DFT results

Compound & Symmetry & Case & Functional & Remark & Calculated electronic band gap [eV] & experiment \\
\hline
Hf2S3 & C2/m & (010) surface, 21.2 Å film & DFT-PBEsol & - & 0.00 & - \\
HfTiMoNi & F$\bar{4}$3m, #216 & (110) slab, 4.4 Å thick film & mBEEF & - & 0.00 & - \\
Ti$_3$GaO$_6$ & R3, #146 & - & DFT (r2SCAN) & - & 0.00 & - \\
TaPt & Pmma, #51 & (001) slab, 14.9 Å thick film & hybrid DFT (HSE06) & - & 0.00 & bulk TaPt (phase not stated): band gap 0 eV (a metal, no gap) \\
ordered GaAs$_{0.5}$Sb$_{0.5}$ & Pmn2$_1$, #31 & (100) slab, 8.3 Å thick film & DFT (r2SCAN) & - & 1.09 & bulk GaAs0.5Sb0.5 (alloy, F-43m): band gap 0.81 eV \\
LaYGe$_3$ & Cmcm, #63 & (001) slab, 8.0 Å thick film & DFT (r2SCAN) & - & 0.00 & - \\
In6HgTe4 & P-1 & (110) surface, 12.1 Å film & DFT-PBEsol & - & 0.00 & - \\
Sr3CaS4 & Cmmm & - & DD-RSH-CAM & - & 4.06 & - \\
NbMo$_8$ & I4/mmm, #139 & (110) slab, 20.0 Å thick film & DFT (r2SCAN) & - & 0.00 & - \\
MgPdGa & I4mm, #107 & (100) slab, 4.9 Å thick film & rMS-RPBEl & - & 0.00 & - \\
Y5Bi4S & I4/m & (001) surface, 9.2 Å film & HSE03 & - & 0.00 & - \\
MoReS3Se & P2/m & sheet, 3 layers & rev-vdW-DF2 & - & 0.00 & - \\
NiNbGe$_2$ & P4/nmm, #129 & - & HSE12s & - & 0.00 & - \\
WVMo2Se8 & Cm & - & r2SCAN+D3(BJ) & - & 0.00 & - \\
Be$_4$Fe$_3$RuSi$_4$ & Imm2, #44 & - & DFT-PBEsol & doubtful: it relaxed to a cell whose proportions differ from the given one's by over 8% & 0.05 & - \\
ordered TaW$_{0.5}$Mo$_{1.5}$N$_2$ & P4mm, #99 & - & hybrid DFT (HSE06) & - & 0.00 & - \\
PdAu$_2$Zn$_6$ & C2/m, #12 & - & HISS & - & 0.00 & - \\
InGaSe$_3$ & Cmc2$_1$, #36 & - & r2SCAN+D3(BJ) & - & 1.42 & - \\
CoPtSi & P4/nmm, #129 & - & DFT (r2SCAN) & - & 0.00 & - \\
Sr2FeMoO6 & I4/m & (100) surface, 5.5 Å film & DFT-PBEsol & - & 0.00 & bulk Sr2FeMoO6 (tetragonal double perovskite, I4/m): band gap 0 eV (metallic, no gap) \\
MgLaAg$_2$ & P6$_3$/mmc, #194 & - & hybrid DFT (HSE06) & - & 0.00 & - \\
LiGaSSe & Cc & - & hybrid DFT (HSE06) & - & 3.59 & - \\
SnO$_2$ & Pnma, #62 & (001) slab, 5.6 Å thick film & vdW-DF2 & - & 1.44 & SnO2 (P42/mnm): band gap 3.7 eV (n-type) \\
La$_6$Al$_7$ & R$\bar{3}$m, #166 & (10$\bar{1}$1) slab, 14.9 Å thick film & BLYP & - & 0.00 & - \\
Ir$_2$RhAl$_8$ & Immm, #71 & (001) slab, 17.1 Å thick film & HSE12s & - & 0.00 & - \\
HgTe & P42/mnm & - & hybrid DFT (HSE06) & - & 0.00 & HgTe (F-43m): band gap 0.0 eV (300 K) \\
NiPd$_7$Cu$_4$Sn$_4$ & P$\bar{4}$3m, #215 & - & SCAN+rVV10 & - & 0.00 & - \\
Sc2Hf3ZrZn6 & I4mm & - & hybrid DFT (HSE06) & - & 0.00 & - \\
Pd$_4$AuIn & C2/m, #12 & - & HISS & - & 0.00 & - \\
UCuBi$_2$ & P4/nmm, #129 & (100) slab, 6.8 Å thick film & DFT-PBEsol & not the ground state & 0.00 & - \\
Fr$_2$NaFeCl$_6$ & Fm$\bar{3}$m, #225 & (110) slab, 7.3 Å thick film & hybrid DFT (HSE06) & - & 3.27 & - \\
Ga$_3$Al$_2$NP$_4$ & Cm, #8 & (010) slab, 3.7 Å thick film & DFT-PBEsol & - & 2.27 & - \\